DFT results

Crystal; Space group; Theory; Calculated VBM–CBM gap [eV]
Pt5SiAs; No. 123; LDA; 0.00